* Be2Cd3SSe4 (Imm2, no. 44): HSEsol calculated electronic band gap 2.20 eV
* NbAuAl (11-20) surface (P-6m2, no. 187), 13.1 Å thick: DFT (r2SCAN) calculated electronic band gap 0.00 eV
* Sc3Cu3SeS5 (P31m, no. 157): hybrid DFT (HSE06) calculated electronic band gap 1.94 eV
* Y2ZnIn (110) surface (P4/mmm, no. 123), 10.1 Å thick: DFT (r2SCAN) calculated electronic band gap 0.00 eV
* Rb2TeCl2Br4 (101) surface (I4/m, no. 87), 18.3 Å thick: HSEsol+SOC calculated electronic band gap 2.71 eV
* Ti2VGe2 (101) surface (P4/mbm, no. 127), 7.7 Å thick: hybrid DFT (HSE06) calculated electronic band gap 0.00 eV
* La3Pt3P2, thin film exposing the (001) face, roughly 8 angstroms thick, using the ordered phase's crystallographic axes, outermost platinum atoms replaced by gold: hybrid DFT (HSE06) calculated electronic band gap 0.00 eV
* TaNbMo2 (100) surface (Cmm2, no. 35), 9.5 Å thick: HSE12s+SOC calculated electronic band gap 0.00 eV
* Y3NiGa3Si2 (10-10) surface (P-62m, no. 189), 17.6 Å thick: HSEsol calculated electronic band gap 0.00 eV
* SrMgZnGe2 (I-4m2), (100) surface, 10.9 Å film: hybrid DFT (HSE06) calculated electronic band gap 0.00 eV
* Zr4NiBi2 (I4/mcm, no. 140): vdW-DF3-opt2 calculated electronic band gap 0.00 eV
* YZrZn2 (Fm-3m, no. 225): DFT (r2SCAN) calculated electronic band gap 0.00 eV
* Ga4AlAs3Sb2 (Cm, no. 8): DFT (r2SCAN) calculated electronic band gap 0.00 eV
* MgHf2Ir3 (101) surface (P4/mmm, no. 123), 6.0 Å thick: MS0 calculated electronic band gap 0.00 eV
* BaSrAl4S4Se4 (C222, no. 21): DFT (PBEsol) calculated electronic band gap 3.31 eV
* Y2CrMoCSi2 (Cm), (010) surface, 5.6 Å film: hybrid DFT (HSE06) calculated electronic band gap 0.00 eV
* MgSbSe2Br (110) surface (C2/m, no. 12), 11.3 Å thick: TASK calculated electronic band gap 2.29 eV
* Sn3Ge5Se8 (Cm): r²SCAN+rVV10 calculated electronic band gap 1.01 eV
* Hf3TiNi4Si4 (P-43m, no. 215): rSCAN calculated electronic band gap 0.86 eV
* LaScPt2 (P4/mmm): DFT (r2SCAN) calculated electronic band gap 0.00 eV
* Sc2SbBi (010) surface (Pbcm, no. 57), 10.8 Å thick: DFT (PBEsol) calculated electronic band gap 0.00 eV
* Al2B4N5P (R3, no. 146), free-standing 2D crystal, 2-layer stack: HSE12s calculated electronic band gap 2.08 eV
* PtCu2, (001) film, about 11 Å thick: MS1 calculated electronic band gap 0.00 eV
* NiAs-type NiTe: hybrid DFT (HSE06) calculated electronic band gap 0.00 eV
* CdNb2O6 (P-31m, no. 162): hybrid DFT (HSE06) calculated electronic band gap 4.44 eV
* MgGeP2 (Fdd2): WC calculated electronic band gap 1.33 eV [lab value: MgGeP2 (sphalerite, F-43m): band gap 2.0 eV]
* Sc3SiSe, thin film exposing the (100) face, roughly 15 angstroms thick, using the ordered phase's crystallographic axes: HISS calculated electronic band gap 0.00 eV
* Cu4Al (P-3m1, no. 164): DFT (PBEsol) calculated electronic band gap 0.00 eV
* Pd5SnTe2 (I4/mmm): HISS calculated electronic band gap 0.00 eV
* BiSeBr (P3m1, no. 156), free-standing 2D crystal, 1-layer slab: sX-LDA calculated electronic band gap 1.95 eV [lab value: bulk BiSeBr (Pnma): optical gap 1.54 eV (light polarised E perpendicular to c)]
* Heusler ScPd2In (Fm-3m, no. 225): HISS calculated electronic band gap 0.00 eV
* LiBa2CuP2 (11-20) surface (P-6m2, no. 187), 10.7 Å thick: DFT (LDA) calculated electronic band gap 0.56 eV